## AsIn4NP2 [I-42m, tetragonal]
PBEsol+D3(BJ) results
remark: doubtful: it includes the strain energy of another functional's geometry
total energy with respect to the Pmm2 configuration with 29% unlike-atom pairs: -24.39 meV atom⁻¹